Crystal; Space group; lab value; Theory; Result
NNb2S; P63/mmc; -; r²SCAN+rVV10; formation energy per atom -1.08 eV/atom
CrNbSi; P-62m; density = 6.6 g/cm³ (Fe2P type, direct density measurement); DFT (r2SCAN); "D_calc 6.53 g/cc; E_coh per atom 5.33 eV/atom; N(E_F) 0.48 per eV per atom"